| formula | case | method | remark | result |
|---|---|---|---|---|
| melt-quenched amorphous InGaZnO4 (quench rate 270 K/ps) | O atom (bonded to 1 In, 1 Ga and 2 Zn at 1.89 to 2.17 Å), pristine structure from quench run 1 | r2SCAN meta-GGA | such values missed their lab check; a learned potential made the glass | C_Q (e²qQ/h) of ¹⁷O -2.25 MHz; η_Q 0.73 |
| (benzene)(1,3-cyclohexadiene)ruthenium adsorbed on α-cristobalite SiO2(101) with 2.4 OSiMe3 and 2.4 OH per nm² | coverage 0.61 per nm², intact | rev-vdW-DF2//r2SCAN+rVV10 | not checked against measurements; one of several forms of this termination | E_ads (negative for stable adsorption) -0.48 eV |